DFT results

| crystal | symmetry | theory | result |
|---|---|---|---|
| Ca2RhGa7 | P-4m2 | DFT (r2SCAN) | nearest neighbours (Ga–Ga) 2.49 Å; nearest neighbours (Rh–Ga) 2.53 Å; nearest neighbours (Ca–Ga) 3.18 Å |
| FeNi12Cu3 | P4/mmm | DFT (r2SCAN) | magnetisation 0.70 T; spin polarisation at Fermi level -62 % |
| Cu4Au5Zn4 | I4/m | DFT (r2SCAN) | volume 14.7 Å³/atom |
| Ta5Ge | Cmmm | DFT (r2SCAN) | interband ε2 (0.5 eV) 75; interband ε2 (0.75 eV) 59; interband ε2 (1 eV) 43; interband ε2 (1.25 eV) 38; interband ε2 (1.5 eV) 31; interband ε2 (2 eV) 27 |
| Cs2PrSmS4 | P2/m | r2SCAN+rVV10 | electron effective mass 0.51 m_e |
| V4Mo3Al | P4/mmm | DFT (r2SCAN) | plasma frequency 4.02 eV; rms Fermi velocity 4.05 ×10⁵ m/s; resistivity times mean free path 13.3 ×10⁻¹⁶ Ω m²; lowest plasma frequency 3.56 eV; highest plasma frequency 4.81 eV; resistivity times mean free path along best axis 10.1 ×10⁻¹⁶ Ω m² |
| La2NiPd3Sb4 | P-4m2 | hybrid DFT (HSE06) | calculated band gap with spin-orbit coupling 0.00 eV |
| Fe2CoB2 | Immm | DFT (r2SCAN) | electrons per atom (filled shells, Fe 3d) 6.7; band centre from the Fermi level (filled shells, Fe 3d) -3.15 eV; electrons per atom (filled shells, Co 3d) 7.8; band centre from the Fermi level (filled shells, Co 3d) -2.70 eV; electrons per atom (filled shells, B 2p) 2.8; band centre from the Fermi level (filled shells, B 2p) -5.27 eV |
| NiPt2Sn4 | C2/m | DFT (r2SCAN) | states at the Fermi level per eV per atom of its element (Ni 3d) 0.53; states at the Fermi level per eV per atom of its element (Pt 5d) 0.22; states at the Fermi level per eV per atom of its element (Sn 5s) 0.069; states at the Fermi level per eV per atom of its element (Sn 5p) 0.40 |
| AuInTe2 | Pbcn | r2SCAN+rVV10 | hole mass (along a) 0.41 m_e; hole mass (along c) 0.42 m_e; hole mass (along b) 1.4 m_e |
| Cs3Cu2MnBr9 | P-3m1 | hybrid DFT (HSE06) | calculated gap of one spin 3.62 eV |
| NiCu5Zn4 | P4/mmm | DFT (r2SCAN) | resistivity times mean free path along worst axis 9.46 ×10⁻¹⁶ Ω m²; spin polarisation of current 15 % |
| Rb3TbEr2S6 | C2/m | r2SCAN+rVV10 | electron density of states mass 1.3 m_e; effective density of conduction states at 300 K 3.8e+19 per cm³; distance to the next conduction band 0.51 eV; hole mass 0.89 m_e; hole density of states mass 1.7 m_e; effective density of valence states at 300 K 5.8e+19 per cm³ |
| K2TlCaBr5 | Cmc21 | r2SCAN+rVV10 | field gradient Vzz (Tl) -15.0 ×10²¹ V/m²; field gradient's asymmetry (Tl) 0.22; field gradient Vzz (Ca) 0.99 ×10²¹ V/m²; field gradient's asymmetry (Ca) 0.75; quadrupole coupling size (Ca) 0.976 MHz; highest NQR line (Ca) 0.197 MHz |
| Ba2CdPoO6 | Fm-3m | DFT (r2SCAN) | distance to the next valence band 0.00 eV |
| PtHBr | Ama2 | r2SCAN+rVV10 | hole mass (along a) 1.2 m_e; hole mass (along b) 2.8 m_e; hole mass (along c) 3.1 m_e |